According to DFT-HSE06, PdRh in P4/mmm (same cell size and shape as RhNi) has a density of states within about 0.2 eV of the Fermi energy of 0.819 states/eV per atom and a mean carrier speed at the Fermi energy of 6.019 10⁵ m/s.
At the DFT (LDA) level, Al2InSbAs2 in P3m1 shows an electron effective mass m* of 0.05 m₀.
According to WC, BiScBa2O6 in Fm-3m has an electron effective mass m* of 0.53 m₀.
According to BLYP, Fe2O3 in R-3c (remark: doubtful: it includes the strain energy of another functional's geometry) has an E_form of -1.24 eV atom⁻¹. Experiment gives it a formation enthalpy of -824 kJ/mol (trigonal).
According to r²SCAN+D4, GaLa4Mg in P4/mmm has a mean atomic volume of 31.0 Å^3/atom.
According to EAM (force field), AgTi2 in I4/mmm (under uniaxial strain of -1% in the [001] direction) has a strain energy per atom of 0.273 meV/atom and a uniaxial stress (tension positive) of -0.472 GPa.
According to MS-B86bl, Ga2SbSe in P4/mmm has a mean atomic volume of 22.0 Å^3/atom.
According to SCAN, InAuSc2 in P4/mmm (under an applied pressure of 0.5 GPa) (remark: doubtful) has a mean carrier speed at the Fermi energy of 4.240 10⁵ m/s.
According to DFT-r2SCAN, TiPdNi2Ge2 in P4mm has an E_form of -0.45 eV atom⁻¹.
According to DFT-PBEsol, CsVSe2 in C2/c has a lowest zone-centre optic mode frequency (negative when imaginary) of 38.51 1/cm.
At the HISS level, LuFe2Si2 in I4/mmm shows a lowest zone-centre optic mode frequency (negative when imaginary) of 119.3 1/cm.
According to DFT-r2SCAN, ZnCuTiMg in F-43m (under an applied pressure of 5 GPa) has a length of lattice vector a of 6.131 angstrom, a theoretical density of 5.797 g/cc, an average nearest-neighbor distance of 2.655 angstrom, a min. Mg–1NN distance of 2.655 angstrom, a maximum first-shell bond length around magnesium of 2.655 angstrom and a ΔV/V of -4.347 %.
According to DFT-r2SCAN, Cu2SiSe3 in Cmc2_1 has a hole effective mass (harmonic mean over directions) of 0.661 m₀.
According to PET-MAD-S 1.6 (machine-learned potential), BiScCsH in P3m1 has a shear modulus (VRH average) of 11.75 GPa, a Hill Young's modulus EH of 29.70 GPa, an elastic constant C11 of 48.37 GPa, an elastic constant C12 of 24.25 GPa, an elastic constant C13 of 8.55 GPa and an elastic constant C33 of 25.71 GPa.
At the DFT-PBEsol level, Zr6AlGa2C3 in C2/m shows a density of states within about 0.4 eV of the Fermi energy of 0.406 states/eV per atom, a shear modulus (VRH average) of 76.28 GPa, a Hill Young's modulus EH of 191.7 GPa, a Γ-point frequency of the computational cell's topmost phonon branch of 591.6 1/cm, an excess enthalpy over a mechanical mixture of R-3m Zr2GaC and R-3m Zr2AlC of 3.792 meV/atom and a ν (Hill average) of 0.257.
At the DFT-PBEsol level, SnInCu in P4/nmm shows a density of states within about 0.2 eV of the Fermi energy of 0.393 states/eV per atom, a shear modulus (VRH average) of 26.10 GPa, a Hill Young's modulus EH of 69.75 GPa, an elastic constant C11 of 104.4 GPa, an elastic constant C12 of 60.49 GPa and an elastic constant C13 of 49.01 GPa.
According to DFT-PBEsol, TiNa2Cs2Te4 in C222 (remark: without LO-TO splitting) has a highest-frequency Γ mode without LO–TO splitting of 284 1/cm.
At the DFT (LDA) level, eta-Ti3N2 (under an applied pressure of 10 GPa) shows a mean atomic volume of 10.3 Å^3/atom.
According to DFT (LDA), 3R graphite (C) (under biaxial strain of -1.6% in the (0001) plane) has a strain energy per atom of 18.91 meV/atom and a mean in-plane stress (negative in compression) of -22.65 GPa.
At the PBEsol+DMFT level, PdPbF6 in R-3m shows a calculated energy gap of 2.32 eV.
At the DFT-HSE06 level, Ga2SbBi in I-42d shows a calculated energy gap of 0.00 eV.
At the TM level, Al4NbTi in F-43m shows a density of states within about 0.2 eV of the Fermi energy of 0.473 states/eV per atom.
At the DFT-r2SCAN level, ordered HgS0.25Se0.25Te0.5 in R3m (remark: without LO-TO splitting) shows a highest-frequency Γ mode without LO–TO splitting of 236 1/cm.
At the PET-OMAD-S (machine-learned potential) level, ordered CuIn0.5Al0.5TeSe in P1 shows an E_form of -0.36 eV atom⁻¹.